DFT results

Crystal, Case, Theory, Remark, Result
"amorphous SiO₂ after drying, with 1.4 free OH/nm² and exposed, strained Si centers", "C atom (bonded to 3 H and Hf) of intact adsorbed HfCp2Me2, adsorbate coverage of 0.69 per nm²", PBEsol ΔSCF on r2SCAN+rVV10 geometries, "not checked against measurements; one small patch, and a learned potential made the glass; the surface is metastable, as it has a lower form; partly dissociated, with a bond stretched by over 18%; at best metastable, as a reacted form is lower", core-level C 1s binding-energy shift (relative to C bonded to 3 H and Hf in gaseous HfCp2Me2) 1.50 eV
"hydroxylated monoclinic HfO₂(1̄11) surface (2.3 terminal OH/nm², 2.3 bridging OH/nm²)", "C atom (in a molecule with no bond to the surface; bonded to 3 H and C; one of 2 alike) of intact adsorbed Ru(EtCp)2, adsorbate coverage of 0.76 per nm²", r2SCAN ΔSCF on r2SCAN+rVV10 geometries, not checked against measurements, core-level C 1s binding-energy shift (relative to C bonded to 3 H and C in gaseous Ru(EtCp)2) -0.45 eV; initial-state part of the C 1s shift (relative to C bonded to 3 H and C in gaseous Ru(EtCp)2) 0.54 eV; final-state (screening) part of the C 1s shift (relative to C bonded to 3 H and C in gaseous Ru(EtCp)2) -0.99 eV